formula & space group & case & functional & remark & site energy (1.4 Å from the fault's middle towards the anion face, beside 3 Si and 3 C) [eV] \\
\hline
SiC & F-43m & interstitial He at the intrinsic stacking fault on (111), charge 0, relative to its lowest site in the bulk & PBEsol on rescaled r2SCAN geometries (VASP) & not checked against measurements & -0.538 \\